First-principles data

compound  space group  case  method  remark  formation energy [eV]
Se5Y6Zn  C2/m, monoclinic  neutral missing selenium atom (v(Se)) (site 3 of 3), 36-atom cell, chemical potentials of the pure elements  HSE06  doubtful: it includes the strain energy of another functional's geometry  4.52
Au3Ga4PdY2  P-4m2, tetragonal  neutral interstitial palladium (Pd(i)), 30-atom cell, chemical potentials of the pure elements  HSE06  doubtful: it includes the strain energy of another functional's geometry  0.37
Pd4Si2Sr  P4_2/mnm, tetragonal  neutral interstitial palladium (Pd(i)), 28-atom cell, chemical potentials of the pure elements  rVV10  doubtful: it includes the strain energy of another functional's geometry  3.05
In8RhSc2  P4/mmm, tetragonal  neutral missing indium atom (v(In)) (site 1 of 3), 33-atom cell, chemical potentials of the pure elements  BLYP  doubtful: it includes the strain energy of another functional's geometry  -0.48
CuPt2Y  P4/mmm, tetragonal  neutral missing copper atom (v(Cu)), 32-atom cell, chemical potentials of the pure elements  SG4  doubtful: it includes the strain energy of another functional's geometry  1.12
Sc2PtPd  P4/mmm  neutral Pd vacancy, 32-atom cell, from the pure elements  r2SCAN  -  1.81
Ca2MnNi4As3  P-4m2  neutral Ni vacancy (site 2 of 3), 30-atom cell, from the pure elements  PBEsol  not the ground state  0.85
platinum disulfide  -  neutral platinum on the sulfur site (Pt(S)) in a sheet, supercell size: 36 atoms, chemical potential limit: S-rich  PET-OMAD-S (machine-learned potential)  -  3.89
PuI3  Cmcm  neutral Pu vacancy, 24-atom cell, Pu-rich  rVV10  doubtful  5.29
Hf2SSe7Zr2  P3m1, trigonal  neutral interstitial hafnium (Hf(i)), 48-atom cell, chemical potentials of the pure elements  HSE06+D3(BJ)  doubtful: it includes the strain energy of another functional's geometry  -0.96
cabriite (CuPd2Sn)  -  neutral missing copper atom (v(Cu)) (next to 8 Pd and 4 Sn), 32-atom cell, chemical potentials of the pure elements  PBEsol  -  0.45
CdSSe2Zn2  I-4m2, tetragonal  neutral missing selenium atom (v(Se)), 30-atom cell, chemical potentials of the pure elements  r2SCAN  -  2.80
NbSSe7W3  Pm, monoclinic  neutral missing selenium atom (v(Se)) (site 2 of 7), 24-atom cell, chemical potentials of the pure elements  HSE06  doubtful: it includes the strain energy of another functional's geometry  3.39
Al3La2SiZn4  P-4m2, tetragonal  neutral missing aluminum atom (v(Al)) (5-fold site), 40-atom cell, chemical potentials of the pure elements  r2SCAN+D3(BJ)  doubtful  1.49
Y2ScZn  P4mm  neutral C interstitial, 32-atom cell, from the pure elements  PBEsol  -  -0.99
CaAuAs  P63mc  neutral Ca vacancy, 24-atom cell, from the pure elements  PET-OMAD-S (machine-learned potential)  -  3.58